| Formula | Space group | Case | Functional | Remark | Calculated electronic band gap [eV] |
|---|---|---|---|---|---|
| TiGeO4 | - | (100) slab, ≈9-Å-thick layer with the outermost Ti substituted by Sn, indices in the ordered crystal's lattice basis | HSE06 | - | 3.3 |
| Y3NiGa3Si2 | P-62m, #189 | (10-10) surface plane, 5.9 Å thick | MS-B86bl | - | 0.0 |
| Sc2In2S | R-3m, #166 | (11-20) surface plane, 7.0 Å thick | HSE06 | - | 0.0 |
| Y6P5As | C2/m | - | HSEsol | - | 0.0 |
| CuPbAsO4 | P-1, #2 | (001) surface plane, 15.0 Å thick | HSE06 | - | 2.9 |
| WAu3 | Fm-3m, #225 | - | r²SCAN | - | 0.0 |
| PtCu2Al | I-4m2, #119 | - | rev-vdW-DF2 | - | 0.0 |
| Fe2CoPd3 | P4/mmm, #123 | (110) surface plane, 3.7 Å thick | HSE12s | - | 0.0 |
| Pd4Si | P4/nbm, #125 | (100) surface plane, 11.0 Å thick | PBEsol | - | 0.0 |
| IrBiS | Pca21, #29 | (100) surface plane, 9.2 Å thick | HISS+SOC | - | 0.6 |
| MgLa2VO6 | R-3, #148 | - | HSE06 | - | 2.8 |
| Sc2ZrO | Cmmm, #65 | (100) surface plane, 9.5 Å thick | HSE06 | - | 0.0 |
| Co4Pt3Pd2Ni | P4/mmm, #123 | (110) surface plane, 5.6 Å thick | HSE06 | - | 0.0 |
| PuAs | Fm-3m | - | rMS-RPBEl | - | 0.0 |
| Ba2HfS2Se2 | I4/mmm, #139 | (001) surface plane, 16.2 Å thick | sX-LDA | - | 1.0 |
| ZnInPS | R3m, #160 | (11-20) surface plane, 12.0 Å thick | HISS | - | 2.7 |
| ordered Sn0.5Ge0.5S0.5Se1.5 | Cm, #8 | - | PBEsol+D3(BJ) | doubtful: the gap is so narrow that the bands may be crossed or inverted | 0.0 |
| Ba2Sr4Bi3O2 | I4/mmm, #139 | (101) surface plane, 9.9 Å thick | r²SCAN | - | 0.0 |
| SrZnBiH | P3m1 | - | HSE06 | - | 1.1 |
| FePt2Au | R-3m, #166 | (11-20) surface plane, 4.1 Å thick | PBEsol+DMFT | - | 0.0 |
| Hf3S4SeTe | Cm, #8 | 2D sheet, 2-layer slab | rVV10 | - | 0.2 |
| CoNi4 | I4/m | (100) surface, 8.2 Å film | r²SCAN | - | 0.0 |
| hafnium mononitride | - | (11-20) slab, ~8 Å thick, outermost Hf replaced by Mo | HSE06 | - | 0.0 |
| thallium hexafluorogermanate | Fm-3m, #225 | - | HSEsol | - | 5.9 |